Q: What does r2SCAN give for Cu44Sr7As23 (space group Fm-3m)?
A: The formation energy is -0.29 eV/atom.